Simulation summary

| crystal | symmetry | functional | K0 [GPa] |
|---|---|---|---|
| Mo4La5O16 | P1, triclinic | r²SCAN+U | 139 |
| Pd2IrMg3La3 | P-62m, hexagonal | r²SCAN | 67 |
| VO(SeO4) | C2/c | r²SCAN | 77 |
| MgCaLiSiN3 | C2/m, monoclinic | r²SCAN | 110 |